Al₆Ga₂Fe [P-62m] | DFT (PBEsol) | lowest q = 0 optical phonon frequency ν_opt (minus sign if imaginary): 93.08 cm^-1
Mn₃CrMo₂ [R-3m], (0001) in-plane biaxial strain of +0.5% | MACE-MPA-0 (machine-learned potential) | lowest q = 0 optical phonon frequency ν_opt (minus sign if imaginary): 50.42 cm^-1
La₄O [Pm-3m], (110) in-plane biaxial strain of -1.6% | HSE06 hybrid DFT | lowest q = 0 optical phonon frequency ν_opt (minus sign if imaginary): 70.77 cm^-1
NiIr₄ [R-3m], -3% (0001) biaxial strain, out-of-plane dimension fixed | DFT (PBEsol) | lowest q = 0 optical phonon frequency ν_opt (minus sign if imaginary): 72.96 cm^-1
ZnBe₄Se₅ [R3m] | DFT (PBEsol) | lowest q = 0 optical phonon frequency ν_opt (minus sign if imaginary): 47.41 cm^-1 | mean clamped-ion dielectric constant: 6.332 | average lattice thermal conductivity at room temperature: 30.22 W m⁻¹ K⁻¹ | lattice contribution to the thermal conductivity normal to the c axis at room temperature: 37.68 W m⁻¹ K⁻¹ | orientation-averaged phonon thermal conductivity at room temperature for isotopically pure material: 39.25 W m⁻¹ K⁻¹ | static refractive index n(0) averaged over directions: 2.516
Zn₃CdO₄ [P-4m2], ε_[001] = -0.5%, uniaxial | MACE-MPA-0 (machine-learned potential) | lowest q = 0 optical phonon frequency ν_opt (minus sign if imaginary): 66.39 cm^-1
AlHfTi₆ [P-6m2], (0001) in-plane biaxial strain of -0.5% | DFT (PBEsol) | lowest q = 0 optical phonon frequency ν_opt (minus sign if imaginary): 81.53 cm^-1
GaNi₂Fe₂ [R-3m], at the lattice parameters of Fe₂Ni₂Al | r2SCAN meta-GGA | lowest q = 0 optical phonon frequency ν_opt (minus sign if imaginary): 178.1 cm^-1
kesterite-type CZGS, +3% (110) biaxial strain, out-of-plane dimension fixed | DFT (PBEsol) | lowest q = 0 optical phonon frequency ν_opt (minus sign if imaginary): 80.04 cm^-1
Sn₂Ag₂La [I4/mmm] | DFT (PBEsol) | lowest q = 0 optical phonon frequency ν_opt (minus sign if imaginary): 15.16 cm^-1
D022 InPd₃ | HSE12s | lowest q = 0 optical phonon frequency ν_opt (minus sign if imaginary): 133.1 cm^-1
trigonal silver fulminate (AgNCO) [R-3], at 8 GPa | DFT (PBEsol) | lowest q = 0 optical phonon frequency ν_opt (minus sign if imaginary): 10.98 cm^-1 | mean clamped-ion dielectric constant: 4.710 | static refractive index n(0) averaged over directions: 2.170 | Δn (ne − no): 0.550